PET-MAD-S 1.6 (machine-learned potential) predicts that TiPt2Al (P4/mmm) (remark: without LO-TO splitting) has a highest optical phonon frequency at Γ of 332 cm⁻¹. HSE06 gives rhombohedral AuCu3PdDy (R3m, No. 160) a spin polarization near the Fermi level of 11.68 % and a largest atomic spin magnetic moment of 5.112 Bohr magnetons.